- Y5AgAl4 in P4/mmm: r2SCAN meta-GGA Bader partial charge averaged over Y sites 1.40 e, Bader partial charge averaged over Ag sites -1.46 e, Bader partial charge averaged over Al sites -1.38 e
- CaZnGe2N4 in #82: r2SCAN meta-GGA Bader partial charge averaged over Ca sites 1.49 e, Bader partial charge averaged over Zn sites 1.09 e, Bader partial charge averaged over Ge sites 2.04 e, Bader partial charge averaged over N sites -1.66 e
- VRuP2 in #26: r2SCAN meta-GGA Bader partial charge averaged over V sites 1.18 e, Bader partial charge averaged over Ru sites 0.11 e, Bader partial charge averaged over P sites -0.64 e
- hurlbutite (CaBe2(PO4)2): r2SCAN meta-GGA Bader partial charge averaged over Ca sites 1.70 e, Bader partial charge averaged over Be sites 1.77 e, Bader partial charge averaged over P sites 3.90 e, Bader partial charge averaged over O sites -1.63 e